Computed values

At the PBEsol level, hexagonal YCu3Al2 [P6/mmm] shows an E_f of -0.36 eV/atom.
According to r²SCAN, B2 TiRu [Pm-3m] ([111] axis strained uniaxially by -4.5%) has a length of lattice vector a of 3.053 angstrom, a crystallographic density Dx of 8.712 g/cm3, a mean NN distance of 2.536 angstrom, a distance from titanium to the closest atom in its first coordination shell of 2.536 angstrom, a distance from Ti to its farthest first-shell neighbor of 2.679 angstrom and an average transverse strain of 1.533 %. In the lab, unstrained TiRu (CsCl type, Pm-3m) shows a = 3.06 Å.
According to SevenNet-l3i5 (machine-learned potential), Ta2WIr [Fm-3m] has an aggregate compressional wave velocity VP of 4.198 km s⁻¹, a speed of sound (shear waves, polycrystal) of 1.505 km s⁻¹ and a Debye temperature from elastic constants of 199.6 K.
At the r²SCAN+rVV10 level, Cd3GeI8 [R-3m] (-0.5% biaxial strain in the (0001) plane) shows a volume of 35.7 Å³ per atom.
According to r²SCAN+D3(BJ), InGa2 [Fd-3m] has a DOS near EF (about ±0.2 eV) of 0.403 states/eV per atom.
At the BEEF-vdW level, c-BAs ([110]–[001] shear strain: +5.4%) shows a computed smallest direct gap of 2.536 eV. In experiments on unstrained BAs (F-43m), the smallest direct gap is 4.12 eV (298 K, ellipsometry).
At the PBEsol level, trigonal BaPbBO3Br [P3] (under biaxial strain of -2.4% in the (0001) plane) shows a computed smallest direct gap of 4.019 eV.
At the r²SCAN level, Sr2GeO4 [Ama2] shows a minimum optical phonon frequency ω_min at the Γ point (imaginary modes negative) of 71.66 cm-1, an ε∞ (isotropic average) of 3.171 and an isotropically averaged refractive index n(λ → ∞) of 1.781.
At the r²SCAN level, A15 V3Au [Pm-3n] (+2.4% equibiaxial strain in (001), other strain components zero) (remark: without LO-TO splitting) shows a maximum zone-center phonon frequency (no LO-TO splitting) of 231 cm-1.
According to PET-OMat-S (machine-learned potential), rhombohedral Pb2Ge2STe3 [R3m] (under biaxial strain of +3.6% in the (0001) plane) has a strain energy Es of 13.07 meV atom⁻¹ and a mean in-plane normal stress in the tension-positive convention of 1.909 GPa.
According to PBEsol, monoclinic Cu3In2AlO6 [C2/m] has a compression modulus of 149 GPa.
At the r²SCAN+rVV10 level, Ba2TiMnO6 [Fm-3m] (remark: not the ground state) shows a magnetic moment per atom of 0.30 Bohr magnetons per atom.
According to r²SCAN+rVV10, rhombohedral BaPdNiAl [R3m] has an E_f of -0.47 eV/atom.
According to HSE06, cubic Hf2CoCu [Fm-3m] has a DOS near EF (about ±0.2 eV) of 0.550 states/eV per atom and a ⟨vF⟩ of 3.246 10⁵ m/s.
According to PBEsol, hexagonal WAl [P-6m2] (remark: without LO-TO splitting) has a maximum zone-center phonon frequency (no LO-TO splitting) of 376 cm-1.
According to PBEsol, ScRhPd2 [P4/mmm] has a compression modulus of 182 GPa.
According to PBEsol, monoclinic Mg3Hg2Se3Te2 [Cm] (remark: without LO-TO splitting) has a maximum zone-center phonon frequency (no LO-TO splitting) of 290 cm-1.
According to r²SCAN+SOC, rhombohedral ordered Mg0.6Hg0.4Te [R3m] has a hole conductivity effective mass (directional harmonic mean) of 0.137 m0.
At the rVV10 level, trigonal MnTeF [P3m1] (in the unit cell of MnSeF) shows a magnetic moment per atom of 1.36 Bohr magnetons per atom.
At the r²SCAN level, tetragonal MnCo2Pd [P4mm] (P = 6 GPa) (remark: without LO-TO splitting) shows a maximum zone-center phonon frequency (no LO-TO splitting) of 278 cm-1.
At the HSE06 level, RbAgBr2 [R-3m] shows a computed smallest direct gap of 3.668 eV.
At the r²SCAN level, orthorhombic ScPdAs [Pnma] shows an E_f of -1.23 eV/atom.
At the PBEsol level, α-Ti (under biaxial strain of +1.5% in the (10-10) plane) shows an electrical resistivity at 300 K of 53.2 μΩ cm. In experiments on unstrained Ti (A3, P63/mmc), the resistivity is 43.5 μΩ cm (273 K).
According to r²SCAN+D3(BJ), Na3LiB2F10 [C2/m] has a computed E_gap of 7.67 eV.